According to TASK on r2SCAN geometries, Si<sub>3</sub>Ge:V (P-4m2, [V] = 7.5×10²⁰ cm⁻³, 6.25% of Ge sites) (ordered alloy, periodically repeated neutral dopants, lattice constants fixed at the undoped r2SCAN values, no SOC) (remark: not checked against measurements; the valence band edge is ill-defined) has a mean energy of the lowest majority-spin V d level in the valence band (above the valence band edge) of -0.870 eV, a bottom of the lowest majority-spin V d level in the valence band (above the valence band edge) of -1.69 eV, a top of the lowest majority-spin V d level in the valence band (above the valence band edge) of -0.480 eV, a filling of the lowest majority-spin V d level in the valence band of 100 % and a share on V of the lowest majority-spin V d level in the valence band of 50 %.